{"compound": "gas-phase reaction SiMe(NMe2)3 → SiHMe(NMe2)2 + MeN=CH2", "method": "transition-state theory on CCSD(T)//PBE0-D3(BJ)", "remark": "not checked against measurements", "decadic logarithm of k∞ in s⁻¹ at a temperature of 200 °C": -24.5, "decadic logarithm of k∞ in s⁻¹ at a temperature of 300 °C": -17.9, "decadic logarithm of k∞ in s⁻¹ at a temperature of 400 °C": -13.3}
{"compound": "gas-phase reaction AsH2I → AsH + HI", "method": "transition-state theory on r²SCAN-D4//ωB97M-V", "remark": "not checked against measurements; the saddle lies below the separated products; the products need a change of spin", "decadic logarithm of k∞ in s⁻¹ at a temperature of 200 °C": -8.1, "decadic logarithm of k∞ in s⁻¹ at a temperature of 300 °C": -4.1, "decadic logarithm of k∞ in s⁻¹ at a temperature of 400 °C": -1.4}
{"compound": "gas-phase reaction WHBr4 → WBr3 + HBr", "method": "transition-state theory on ωB97M(2)//PBE0-D3(BJ)", "remark": "not checked against measurements; the products need a change of spin", "decadic logarithm of k∞ in s⁻¹ at a temperature of 200 °C": -7.1, "decadic logarithm of k∞ in s⁻¹ at a temperature of 300 °C": -3.4, "decadic logarithm of k∞ in s⁻¹ at a temperature of 400 °C": -0.8}
{"compound": "gas-phase reaction In(vinyl)Cl2 → InHCl2 + C2H2", "method": "transition-state theory on CCSD(T)//PBE0-D3(BJ)", "remark": "not checked against measurements", "decadic logarithm of k∞ in s⁻¹ at a temperature of 200 °C": -15.7, "decadic logarithm of k∞ in s⁻¹ at a temperature of 300 °C": -10.6, "decadic logarithm of k∞ in s⁻¹ at a temperature of 400 °C": -6.9}